* interstitial Ru in organosilicate glass (SiCOH) with CH2 making up a quarter of the inter-silicon bridges, q = 0, cell-to-cell mean: PBEsol on r2SCAN geometries (remark: not checked against measurements; the glass is a bond-switching model) ΔE‡ for 10 Å migration from the lowest-energy site 1.83 eV
* single Cu impurity in phosphosilicate glass at 1 P : 8 Si, q = +1, cell-to-cell mean: HSE06 on r2SCAN geometries (remark: not checked against measurements; the glass is a bond-switching model) ΔE‡ for 10 Å migration from the lowest-energy site 1.04 eV
* Cu atom inserted into amorphous ZnSnO3, q = +1, cell-to-cell mean: r2SCAN meta-GGA (remark: not checked against measurements; a learned potential made the glass) ΔE‡ for 10 Å migration from the lowest-energy site 1.47 eV
* interstitial Al in a bond-switching model of normal-density amorphous SiO2, q = +1, cell-to-cell mean: PBEsol on r2SCAN geometries (remark: not checked against measurements; the glass is a bond-switching model; a lower path may be missing) ΔE‡ for 10 Å migration from the lowest-energy site 1.83 eV
* an extra Li atom in amorphous SrTiO3, charge +1, mean over cells: HSE06 on r2SCAN geometries (remark: not checked against measurements; a learned potential made the glass) ΔE‡ for 10 Å migration from the lowest-energy site 1.43 eV
* Cu atom inserted into amorphous MgAl2O4, q = +1, cell-to-cell mean: DD-PBE0 on r2SCAN geometries (remark: not checked against measurements; a learned potential made the glass) ΔE‡ for 10 Å migration from the lowest-energy site 1.52 eV
* Y atom inserted into amorphous SiO2, q = +1, cell-to-cell mean: r2SCAN meta-GGA (remark: this method missed its lab check; a learned potential made the glass; a lower path may be missing) ΔE‡ for 10 Å migration from the lowest-energy site 3.42 eV
* an extra Sr atom in organosilicate glass (SiCOH) with one methyl group to each Si, charge +2, mean over cells: r2SCAN+rVV10 on r2SCAN geometries (remark: not checked against measurements; the glass is a bond-switching model; a saddle is unconfirmed) ΔE‡ for 10 Å migration from the lowest-energy site 1.58 eV
* Mo atom inserted into amorphous HfSiO4, q = 0, cell-to-cell mean: PBEsol on r2SCAN geometries (remark: not checked against measurements; a learned potential made the glass; charge or spin leaves the guest in some cells; an electronic state is unsure) ΔE‡ for 10 Å migration from the lowest-energy site 2.01 eV
* Mo atom inserted into amorphous Zn2SiO4, q = +3, cell-to-cell mean: DD-PBE0 on r2SCAN geometries (remark: not checked against measurements; a learned potential made the glass; a saddle is unconfirmed) ΔE‡ for 10 Å migration from the lowest-energy site 4.39 eV
* one Ga interstitial in FSG (SiOF) with 7% F, q = +1, cell-to-cell mean: r2SCAN meta-GGA (remark: not checked against measurements; the glass is a bond-switching model; a lower path may be missing) ΔE‡ for 10 Å migration from the lowest-energy site 0.81 eV
* extra Li atom in H-free amorphous silicon oxycarbide with 9% C, q = +1, cell-to-cell mean: PBEsol on r2SCAN geometries (remark: not checked against measurements; the glass is a bond-switching model) ΔE‡ for 10 Å migration from the lowest-energy site 0.80 eV